First-principles data

Compound	Symmetry	Theory	Result
Pb5Al3F19 phase V	-	r²SCAN	K_0 42 GPa
NbVCAs	P-3m1, trigonal	r²SCAN	400–700 nm absorption cross section per volume of a sphere in water in the small-particle limit 14 μm²/μm³; 700–1350 nm absorption cross section per volume of a sphere in water in the small-particle limit 4.5 μm²/μm³
Ca2Ir2Al	C2/c, monoclinic	r²SCAN	K_0 93 GPa
SrV6O11	Cc, monoclinic	r2SCAN+U shifted to the HSE06 gap	calculated blueshift of the absorption onset from the bandgap 0.03 eV; direct absorption edge (α = 10 μm⁻¹) 1.68 eV; coefficient of direct absorption for 589 nm light 25 per μm; ideal solar conversion efficiency of a 0.5 micron thick PV cell without phonon-assisted absorption 30.9 %